Calculated properties

1. chalcopyrite AgAlS2, (001) in-plane biaxial strain of -1.2%: r2SCAN meta-GGA energy difference ΔE with respect to the unstrained lattice 1.266 meV atom⁻¹, half-trace of the in-plane stress tensor (compression negative) -0.796 GPa
2. PbSe2 (I4/mcm, tetragonal), -1.5% [100] uniaxial strain: DFT (PBEsol) energy difference ΔE with respect to the unstrained lattice 0.655 meV atom⁻¹, axial stress under uniaxial loading (tensile positive) -0.525 GPa
3. CdHgSeTe (Pm, monoclinic), +1.6% [001] uniaxial strain: Stillinger-Weber (force field) energy difference ΔE with respect to the unstrained lattice 1.315 meV atom⁻¹, axial stress under uniaxial loading (tensile positive) 0.862 GPa
4. InP, (110) in-plane biaxial strain of +1%: r2SCAN meta-GGA energy difference ΔE with respect to the unstrained lattice 2.155 meV atom⁻¹, half-trace of the in-plane stress tensor (compression negative) 1.329 GPa
5. Ca4PCl5 (C2/m, monoclinic), +2% [100] uniaxial strain: WC energy difference ΔE with respect to the unstrained lattice 1.950 meV atom⁻¹, axial stress under uniaxial loading (tensile positive) 1.119 GPa
6. WP2 (C2/m, monoclinic), -3% [100] uniaxial strain: PET-MAD-S 1.6 (machine-learned potential) energy difference ΔE with respect to the unstrained lattice 12.43 meV atom⁻¹, axial stress under uniaxial loading (tensile positive) -9.279 GPa
7. CuAu-ordered InGaP2 (P-4m2), +1% uniaxial strain along [001]: DFT (PBEsol) energy difference ΔE with respect to the unstrained lattice 0.522 meV atom⁻¹, axial stress under uniaxial loading (tensile positive) 0.761 GPa
8. Mg2Hg3Se3Te2 (R3m), -1.5% biaxial strain in the (0001) plane: PET-OMAD-S+D3(BJ) (machine-learned potential) energy difference ΔE with respect to the unstrained lattice 3.090 meV atom⁻¹, half-trace of the in-plane stress tensor (compression negative) -1.131 GPa
9. V2AlC MAX phase (P63/mmc), -1% biaxial strain in the (10-10) plane: PET-OMAD-S (machine-learned potential) energy difference ΔE with respect to the unstrained lattice 2.534 meV atom⁻¹, half-trace of the in-plane stress tensor (compression negative) -3.721 GPa
10. Al2CO (I-42d, tetragonal), -2% [100] uniaxial strain: DFT (PBEsol) energy difference ΔE with respect to the unstrained lattice 1.103 meV atom⁻¹, axial stress under uniaxial loading (tensile positive) -1.464 GPa
11. Rb2Ga2SiGe (P-6m2), +1% biaxial strain in the (0001) plane: BEEF-vdW energy difference ΔE with respect to the unstrained lattice 1.790 meV atom⁻¹, half-trace of the in-plane stress tensor (compression negative) 0.936 GPa
12. RuB (P-6m2), +2% biaxial strain in the (10-10) plane, other dimensions held: PET-OMAD-S (machine-learned potential) energy difference ΔE with respect to the unstrained lattice 17.36 meV atom⁻¹, half-trace of the in-plane stress tensor (compression negative) 13.60 GPa